r²SCAN+D3(BJ) gives naphthalene (P2_1/c, No. 14) (external pressure of 1.5 GPa) a lowest ω_opt(Γ) (< 0 if imaginary) of 77.14 cm⁻¹.
SevenNet-l3i5 (machine-learned potential) predicts that NiRuCu3 (Imm2, No. 44) has an incompressibility of 185 GPa.